First-principles data

KNaTiS₃ (space group Cmcm)
functional: r²SCAN+SOC
spin splitting of the valence band: 0.00 meV
coefficient α of the SOC-induced valence-band spin splitting: 0.00 eV Å
CB spin splitting: 0.00 meV
coefficient α of the linear-in-k spin splitting in the conduction band: 0.00 eV Å

Hf₅O₂N₅ (space group Cm)
functional: r2SCAN
CIE 1976 lightness: 52
colour parameter a*: 4
color parameter b*: 0.00
C*_ab: 4

YIr₅Si₂ (space group Immm)
functional: r2SCAN
C_abs/V of a small sphere in water (400–700 nm): 15 μm²/μm³
C_abs/V of a small sphere in water (700–1350 nm): 5.2 μm²/μm³

Ti5Co4In (space group P4/mmm)
functional: r2SCAN
450 nm reflectance: 52 %
550 nm reflectance: 49 %
633 nm reflectance: 49 %
650 nm reflectance: 49 %

CaLa₂ScTe₄ (space group P2/m)
functional: r²SCAN+rVV10
C_abs/V of a small sphere in water (400–700 nm): 10 μm²/μm³
C_abs/V of a small sphere in water (700–1350 nm): 25 μm²/μm³

LuNi₄As₂ (space group P4₂/mnm)
functional: r2SCAN
C_abs/V of a small sphere in water (400–700 nm): 20 μm²/μm³
C_abs/V of a small sphere in water (700–1350 nm): 6.6 μm²/μm³

SrY₂Zn₃ (space group P4/mmm)
functional: r2SCAN
absorptive part of the interband relative permittivity at 0.5 eV: 58
absorptive part of the interband relative permittivity at 0.75 eV: 29
absorptive part of the interband relative permittivity at 1 eV: 25
absorptive part of the interband relative permittivity at 1.25 eV: 20
absorptive part of the interband relative permittivity at 1.5 eV: 19
absorptive part of the interband relative permittivity at 2 eV: 14

LaMgCuP₂ (space group P3m1)
functional: r²SCAN shifted to the HSE06 gap
zero-frequency electronic refractive index: 3.35
high-frequency dielectric constant: 11.2
index of refraction n for 589 nm light: 4.74
Δn (long-wavelength limit): 0.047
birefringence at 589 nm: 0.665
photon energy at which the direct absorption coefficient reaches 1 μm⁻¹: 1.83 eV